Calculated properties

Q: What does PET-OMAD-S+D3(BJ) (machine-learned potential) give for trigonal ordered AgAl0.5Ga0.5O2 (#164) (1/1 superlattice)?
A: The directionally averaged lattice thermal conductivity κL at 300 K is 29.47 W/m-K, the lattice thermal conductivity perpendicular to the c axis at 300 K is 31.87 W/m-K, the lattice thermal conductivity in the c direction at 300 K is 24.66 W/m-K and the mean κ_lat of the monoisotopic crystal at T = 300 K is 29.90 W/m-K.